[rev-vdW-DF2] Ir(CH2CHCH2)3 adsorbed on Ir(111) precovered with 3.7 NH per nm², 1.61 nm² cell (remark: the layer rearranges into a lower form than its reference; the search may have missed a lower arrangement of the layer): shortest adsorbate-to-substrate C–Ir bond distance = 2.15 Å, largest Ir-C bond length inside the adsorbate = 2.17 Å, longest carbon-carbon bond length in the adsorbate = 1.48 Å